Q: What does DFT-r2SCAN give for ordered Cu$_2$Si$_{0.5}$Ge$_{0.5}$Te$_3$ in No. 8 (biaxially strained by -0.8% in the (100) plane)?
A: The largest Ge–ligand distance in the first coordination shell is 2.741 Å and the lattice strain perpendicular to the (100) planes is 0.519 %.

Task: estimate the DFT-r2SCAN result for C1 Ge5 Si4 in No. 44 (biaxially strained by +0.5% in the (001) plane).
Answer: largest Ge–ligand distance in the first coordination shell 2.403 Å and lattice strain perpendicular to the (001) planes -0.365 %